DFT results

We ran r2SCAN ΔSCF on r2SCAN+rVV10 geometries on a surface O atom (bonded to Ru, and to W of the adsorbate; 0.9 Å above the adsorbate-free surface's top heavy atom) beside the adsorbed product of the step WF6 → WF5* + F* on (2×2)-O/Ru(0001) (0.25 ML, hcp hollow) (coverage 0.99 × 10¹⁴ cm⁻²) (remark: its lab check passed, but had no case like this; the product may have lower forms) and found that its O 1s BE (vs. E_F, one-point calibration to experiment) is 530.77 eV. When a surface O atom (bonded to H and Ta, and to Al of the adsorbate; 2.2 Å below the adsorbate-free surface's top heavy atom) beside the adsorbed product of the step O-AlEt2* + H2O → O-AlEt(OH)* + C2H6 (earlier: AlEt3 monomer binds at O-H and loses Et as C2H6) on amorphous Ta2O5 with 4.7 OH per nm² (coverage 0.79 per nm²) is calculated with PBEsol ΔSCF on r2SCAN+rVV10 geometries (remark: its lab check passed, but had no case like this; one small patch, and a learned potential made the glass; the surface is metastable, as it has a lower form; the product may have lower forms), the O 1s binding energy (referenced to the vacuum level of the adsorbate-free surface, calibrated to one measured line) is 536.59 eV and the oxygen 1s core-electron binding energy shift (ΔCEBE) from the same level in the substrate is 1.24 eV. We ran r2SCAN ΔSCF on r2SCAN+rVV10 geometries on an O atom (bonded to O, and to Si of the surface; one of 2 alike) of intact adsorbed O3 on bare β-Si3N4(10-10) (coverage 0.76 per nm²) (remark: its lab check passed, but had no case like this; a bond of the surface opens; less sure, as electrons probably drifted into a level that the hole pulls down) and found that its O 1s binding energy (referenced to the vacuum level of the adsorbate-free surface, calibrated to one measured line) is 538.28 eV. When an O atom (bonded to Ru; accepting an H bond from O) of intact adsorbed RuO4 on hydroxylated m-HfO2(-111) termination (per nm²: 2.3 terminal OH, 2.3 μ-OH, 2.3 H2O) (coverage 0.76 × 10¹⁴ cm⁻²) is calculated with HSE06 ΔSCF on r2SCAN+rVV10 geometries (remark: its lab check passed, but had no case like this; a bond of the surface opens; less sure, as electrons probably drifted into a level that the hole pulls down), the O 1s binding energy (referenced to the vacuum level of the adsorbate-free surface, calibrated to one measured line) is 535.64 eV and the oxygen 1s core-electron binding energy shift (ΔCEBE) from the same level in the substrate is 0.92 eV. When an O atom (bonded to C, and to Zn of the surface) of intact adsorbed HCOOH on bare w-ZnO(10-10) (coverage 0.75 × 10¹⁴ cm⁻²) is calculated with PBEsol ΔSCF on r2SCAN+rVV10 geometries (remark: at best metastable, as a reacted form is lower), the O 1s binding energy (referenced to the vacuum level of the adsorbate-free surface, calibrated to one measured line) is 536.19 eV and the oxygen 1s core-electron binding energy shift (ΔCEBE) from the same level in the substrate is 0.58 eV. When a surface O atom (bonded to H and 2 Al, and to W of the adsorbate; donating 2 H bonds to O; level with the adsorbate-free surface's top heavy atom) beside the adsorbed product of the step O-H* + O-WF5* → (O)2WF4* + HF (earlier: WF6 binds at O-H and loses F as HF) on hydroxylated α-Al2O3(0001), with 15.3 bridging OH per nm² (coverage 0.73 per nm²) is calculated with r2SCAN ΔSCF on r2SCAN+rVV10 geometries (remark: its lab check passed, but had no case like this; the product may have lower forms), the O 1s binding energy (referenced to the vacuum level of the adsorbate-free surface, calibrated to one measured line) is 536.13 eV, the oxygen 1s core-electron binding energy shift (ΔCEBE) from the same level in the substrate is 1.89 eV, the O 1s CLS in the initial-state approximation, relative to the substrate peak is 1.51 eV and the final-state component of the O 1s CLS (referenced to the substrate line) is 0.38 eV. We ran r2SCAN ΔSCF on r2SCAN+rVV10 geometries on a surface O atom (bonded to 4 La; 0.9 Å below the adsorbate-free surface's top heavy atom) beside reacted SiMe3Cl (split into C3H9Si (on O) and Cl (on La)) on La2O3(0001) (hexagonal phase, clean surface) (coverage 0.83 × 10¹⁴ cm⁻²) (remark: its lab check passed, but had no case like this; other products may be lower; a little less sure, as it converged slowly) and found that its O 1s binding energy (referenced to the vacuum level of the adsorbate-free surface, calibrated to one measured line) is 533.05 eV. When an O atom (in C5H5F3O2; bonded to C, and to Si of the surface; accepting an H bond from O) of reacted trifluoroacetylacetone (enol) (turned into C6H8F3O2 (with CH3 from the slab, on Si)) on α-cristobalite SiO2(101) surface with 2.4 OSi(CH3)3 and 2.4 OH groups per nm² (coverage 0.61 × 10¹⁴ cm⁻²) is calculated with r2SCAN ΔSCF on r2SCAN+rVV10 geometries (remark: its lab check passed, but had no case like this; one of several forms of this termination; other products may be lower), the O 1s binding energy (referenced to the vacuum level of the adsorbate-free surface, calibrated to one measured line) is 537.02 eV, the oxygen 1s core-electron binding energy shift (ΔCEBE) from the same level in the substrate is -0.25 eV, the O 1s CLS in the initial-state approximation, relative to the substrate peak is 0.08 eV and the final-state component of the O 1s CLS (referenced to the substrate line) is -0.33 eV. When an O atom (in O3Ru; bonded to Ru, and to P of the surface) of reacted RuO4 (split into O3Ru (on In and P) and O (on In and P)) on pristine InP(110) (coverage 0.68 × 10¹⁴ cm⁻²) is calculated with HSE06 ΔSCF on r2SCAN+rVV10 geometries (remark: its lab check passed, but had no case like this; other products may be lower), the O 1s binding energy (referenced to the vacuum level of the adsorbate-free surface, calibrated to one measured line) is 535.98 eV. We ran PBEsol ΔSCF on r2SCAN+rVV10 geometries on a surface O atom (bonded to Cu, and to C and Ga of the adsorbate; 1.1 Å above the adsorbate-free surface's top heavy atom) beside reacted GaMe3 (split into C2H6Ga (on O) and CH3O (with O from the slab, with no bond to the surface)) on pristine Cu2O(111) (coverage 0.81 × 10¹⁴ cm⁻²) (remark: its lab check passed, but had no case like this; another termination may be more stable; the surface is metastable, as it has a lower form; includes a rearrangement of the slab; other products may be lower) and found that its O 1s binding energy (referenced to the vacuum level of the adsorbate-free surface, calibrated to one measured line) is 536.70 eV and its oxygen 1s core-electron binding energy shift (ΔCEBE) from the same level in the substrate is 0.69 eV. We ran r2SCAN ΔSCF on an O atom (bonded to 3 Hf at 2.02 to 2.26 Å; 2.4 Å from the defect's centre; 4.5 Å into the monoclinic HfO2(010) from the electrode's outer plane) at an O vacancy (4.4 Å into the monoclinic HfO2(010) from the electrode's outer plane) in a stack of monoclinic HfO2(010) sandwiched between TiN(001) electrodes (remark: atoms' shifts narrowly missed their lab check; one small model of the interface; the stack has a lower, rebuilt form; the oxide's binding energies are probably too high) and found that its Fermi-level-referenced O 1s binding energy (calibrated with one measured line) is 531.08 eV. We ran r2SCAN ΔSCF on r2SCAN+rVV10 geometries on an O atom (in C4O4W; bonded to C, and to 2 W of the surface) of the adsorbed product of the step W(CO)5* → W(CO)4* + CO* (earlier: W(CO)6 dissociates at its bond to CO) on clean W(110) (coverage 0.88 × 10¹⁴ cm⁻²) (remark: its lab check passed, but had no case like this; the product may have lower forms) and found that its O 1s BE (vs. E_F, one-point calibration to experiment) is 531.12 eV.